First-principles data

interstitial fluorine in amorphous gallium zinc oxide (Ga:Zn = 2:1), fluoride site at q = -1, bond lengths F–Ga 1.91 Å and F–Zn 1.96 Å, E<sub>F</sub> at the CBM, referenced to ½F<sub>2</sub>
functional: DD-PBE0
remark: a learned potential made the glass; not checked against measurements; one site in one model
formation energy (charge -1): -3.81 eV

[Ga(C<sub>6</sub>H<sub>5</sub>O<sub>3</sub>)(H<sub>2</sub>O)<sub>4</sub>]²⁺(aq), octahedral, singlet, ligand bound by 1 carbonyl O and 1 phenolic O; ligand, in any protonation state: maltolate
functional: B3LYP-D4/C-PCM with no outer waters
bond length from Ga to the ligand's phenolic O: 1.916 Å
bond length from Ga to the ligand's carbonyl O: 1.971 Å
shortest bond length from Ga to water: 2.012 Å
longest bond length from Ga to water: 2.047 Å

ruthenium in P6<sub>3</sub>/mmc, freestanding 0.64 nm thick membrane with (0001) surface orientation, made, 3 atomic layers thick, top surface covered by an ordered chlorine overlayer at 7.9 atoms nm⁻², T = 300 K, current ∥ [1-100]
functional: RPBE on rescaled r2SCAN geometries
remark: not checked against measurements; the adsorbed atoms are so close that they probably repel and overlap
ballistic conductance per width (Fermi level shifted by -0.2 eV): 12.5 G₀/nm
ballistic conductance per width (Fermi level shifted by -0.1 eV): 12.2 G₀/nm
ballistic conductance per width (Fermi level shifted by +0.1 eV): 11.8 G₀/nm
ballistic conductance per width (Fermi level shifted by +0.2 eV): 11.9 G₀/nm

the gas-phase dissociation IrCp(CO)(N2)⁺ → IrCp(CO)⁺ + N2
functional: ωB97M-V//ωB97X-D3(BJ)
remark: not checked against measurements
dissociation energy at 0 K: 1.21 eV

SiO<sub>2</sub>/Si(110), Si atom (bonded to 3 O at 1.62 to 1.64 Å and 1 Si at 2.43 Å; 1.8 Å from the defect's centre; 0.6 Å into the Si from the interface) at a Si vacancy (charge +1; spin moment 1 μB; 1.0 Å into the Si from the interface) in a stack
functional: r2SCAN ΔSCF on HSE06 geometries
remark: atoms' shifts narrowly missed their lab check; one small model of the interface; the mean of any spin-split line; atoms move off their sites; the frozen core made Si's shifts 12% too large in test molecules
core-level Si 2p binding-energy shift (relative to the same atom without the defect): 2.52 eV

low-density a-InGaZnO<sub>4</sub> (ρ = 5.24 g/cm³), O atom (neighbours Ga at 1.84 Å (which has 4 O), Zn at 1.88 Å (3 O), In at 2.15 Å (5 O); 2.98 Å from the defect) at an O vacancy (charge +2; the missing O was bonded to 1 In, 1 Ga and 1 Zn; nearest metals In at 2.2 Å, Zn at 2.2 Å, Ga at 2.8 Å, Zn at 3.1 Å and In at 3.5 Å), 1 eV broadening applied, energy calibrant: measured ZnO peak
functional: LAK with a full core hole on r2SCAN geometries
remark: such values missed their lab check; a learned potential made the glass; includes a lasting rearrangement of the glass
peak energy of the O K-edge absorption (5th of 5 peaks): 543.9 eV

polar orthorhombic ZrO<sub>2</sub> (space group 29) with cation-site Sc at 6.25% and compensating O vacancies on 1.56% of the O sublattice, (001) layer biaxially strained by -2%, one Zr<sub>30</sub>Sc<sub>2</sub>O<sub>63</sub> quasirandom cell, no configurational averaging
functional: DFT (r2SCAN)
remark: not checked against measurements
lattice constant a: 5.171 Å
lattice constant b: 4.969 Å
lattice constant c: 5.174 Å

cubic zinc telluride, substitutional Sn on the Zn site (Sn<sub>Zn</sub>)
functional: hybrid DFT (HSE06)
remark: spin-orbit coupling matters here, and is left out
transition level above valence band (+2/+1): 0.73 eV
transition level below conduction band (+2/+1): 1.60 eV
transition level above valence band (+1/0): 1.03 eV
transition level below conduction band (+1/0): 1.30 eV

HfO<sub>2</sub>(-111) (monoclinic, fluorinated, F coverage 18.3 nm⁻²), C atom (bonded to H and 2 C; one of 3 alike) of intact adsorbed pyridine, adsorbed at a surface density of 0.76 × 10¹⁴ per cm²
functional: PBEsol ΔSCF on r2SCAN+rVV10 geometries
remark: not checked against measurements; the surface is metastable, as it has a lower form; a bond of the surface opens
core-level C 1s binding-energy shift (relative to C bonded to H and 2 C in gaseous pyridine, 1.39 and 1.39 Å from its heavy neighbours): 0.62 eV

the reaction AlH(EtCp)* → AlH* + (EtCp)* on Al/Ni-terminated NiAl(110)
functional: RPBE//rev-vdW-DF2
remark: this method puts whole depositions too far uphill
reaction energy (each species adsorbed separately): 0.87 eV

pair of neutral Be and Cs atoms in vacuum, lowest-lying state found, unrestricted orbitals
functional: scalar-relativistic Hartree-Fock
remark: unlike r2SCAN's
net number of unpaired spins (0.45 Å apart): 1
net number of unpaired spins (0.5 Å apart): 1
net number of unpaired spins (2.2 Å apart): 3

clean Si(001)-(2×1) surface with Sb as the topmost atomic layer, reaction In (adatom) + Sb (top layer) → In (top layer) + Sb (adatom) (an adatom's exchange into the top layer), A = 2.36 nm² per surface cell
functional: transition-state theory on r2SCAN+rVV10
remark: not checked against measurements; its electronic state is in doubt
log10 of the rate constant of crossing the barrier in s⁻¹ (400 °C): 3.3
log10 of the rate constant of crossing the barrier in s⁻¹ (600 °C): 5.3
log10 of the rate constant of crossing the barrier in s⁻¹ (800 °C): 6.5
log10 of the rate constant of crossing the barrier in s⁻¹ (1000 °C): 7.3

H<sub>2</sub> on the Si-terminated tetragonal MoSi<sub>2</sub>(112) surface at an initial H coverage of 9.7 atoms/nm², in-plane cell area 1.24 nm²
functional: RPBE//rev-vdW-DF2
remark: the same calculation in rev-vdW-DF2 missed its lab check on clean surfaces
adsorption energy (negative if bound): 0.03 eV
change in adsorption energy from the clean surface (positive if weaker): 0.01 eV

reaction Ti(N(CH3)2)Cp(NH)* → Ti(N(CH3)2)CpN* + H* on N/Ti-terminated TiN(100)
functional: harmonic transition-state theory on r2SCAN+rVV10//rev-vdW-DF2
remark: the same calculation in rev-vdW-DF2 missed its lab check on barriers
log10 of the forward rate constant in s⁻¹ (200 °C): -2.8
log10 of the forward rate constant in s⁻¹ (300 °C): 0.0
log10 of the forward rate constant in s⁻¹ (400 °C): 1.9
log10 of the backward rate constant in s⁻¹ (300 °C, per site at unit coverages): 6.0

scandium trialuminide in Pm-3m, hydrogen atoms inserted at random interstitial positions, defect-to-lattice-site ratio 2.9:100, DFT site search used to set the initial position
functional: LDA on PBEsol geometries
remark: the interstitials may not be on their most stable site
density of states at the Fermi level: 0.34 states/(eV atom)

amorphous SiOCN with 11% H (modelled as Si40O40N18C10H14), one N2 molecule, at one cell's bottleneck, in a ring of 7 Si, 2 N and 5 O atoms, centred 1.76 Å from the nearest atom of the undisturbed glass, closest contact N to O 2.38 Å
functional: r2SCAN+rVV10
remark: not checked against measurements; the glass is a bond-switching model; for the intact gas, which may also react with the glass
barrier to permeation (highest point of the easiest path through the glass, relative to the free gas): 2.09 eV
barrier to diffusion (highest point of the easiest path through the glass, relative to the lowest site): 2.40 eV
zero-point correction to the barrier to permeation: 0.07 eV

clean α-Al<sub>2</sub>O<sub>3</sub>(0001), surface O atom (bonded to 2 Al, and to Si of the adsorbate; 0.2 Å above the adsorbate-free surface's top heavy atom) beside reacted SiCl4 (split into Cl3Si (on Al and O) and Cl (on Al)), adsorbed at a surface density of 0.73 × 10¹⁴ per cm²
functional: PBEsol ΔSCF on r2SCAN+rVV10 geometries
remark: its lab check passed, but had no case like this; other products may be lower
core-level O 1s binding energy (from the vacuum level of the adsorbate-free surface, calibrated to one measured line): 537.51 eV
core-level O 1s binding-energy shift (relative to the substrate's own line): 2.05 eV

dissociative electron attachment to gas-phase Co(SiCl<sub>3</sub>) giving Co⁻ + SiCl<sub>3</sub>
functional: ωB97M-V//ωB97X-D3(BJ)
remark: not checked against measurements
thermochemical threshold energy at 0 K: 1.85 eV

one Ta atom on free-standing monolayer 1T-HfS2 with one S vacancy in the upper face, at the transition state for passing through
functional: r2SCAN+rVV10
remark: the spin state depends on the k-mesh
Hirshfeld moment of Ta: 0.01 μB
net spin moment: 1 μB

β-Ga2O3 (C2/m) with W on 8.33% of the Ga sites (3.2×10²¹ cm⁻³), periodic array of neutral dopants, site beside 6 O, at the undoped r2SCAN lattice, site symmetry m, no spin-orbit coupling
functional: TASK on r2SCAN geometries
remark: not checked against measurements; other states lie between the host-like edges
calculated gap between the doped cell's filled and empty bands (at the sampled k-points): 0.431 eV

N,N'-diisopropylacetamidine adsorbed on α-cristobalite SiO2(101) with 4.9 single silanols per nm², molecular adsorption, coverage 0.61 nm⁻²
functional: HSE06-D3//r2SCAN+rVV10
remark: the same calculation in r2SCAN+rVV10 missed its lab check
adsorption energy (negative if bound): -1.23 eV

uncovered Pt(111) substrate, one impact of a neutral 14.3 eV Xe atom, impact at 45° to the surface normal on a slab at 0 K, incoming line at perpendicular distances of 1.71 and 0.47 Å from two uppermost Pt atoms, depth positive below the highest host atom and negative above
functional: r2SCAN molecular dynamics
remark: one trajectory, not a mean
kinetic energy of the projectile (at 1.3 fs): 14.36 eV
kinetic energy of the projectile (at 16.5 fs): 14.39 eV
kinetic energy of the projectile (at 30.6 fs): 14.41 eV
kinetic energy of the projectile (at 44.8 fs): 14.32 eV
kinetic energy of the projectile (at 59 fs): 13.92 eV
kinetic energy of the projectile (at 73.7 fs): 11.95 eV

Rh in Fm-3m, Al-Al pair (Al on Rh's site), 108-site supercell
functional: DFT (r2SCAN)
remark: this method missed its lab check on indium's pairs in Cu and Ag
binding energy (of the most stable configuration found, positive if they attract): -0.037 eV

Cu<sub>2</sub>O(100) with a bridging OH density of 5.6 nm⁻², as a model of the native oxide on Cu, reaction Ru(chd)(CO)3 → Ru(chd)(CO)2* + CO (Ru(chd)(CO)3 = tricarbonyl(1,3-cyclohexadiene)ruthenium), A = 1.43 nm² per cell
functional: rev-vdW-DF2//r2SCAN+rVV10
remark: not checked against measurements
reaction energy (from the separated reactants to the adsorbed products): 0.34 eV
reaction energy (from the separated reactants to the separated products): 0.96 eV
reaction energy (from the separated reactants to the separated products, with the surface annealed): 0.77 eV
desorption energy of the gaseous product: 0.62 eV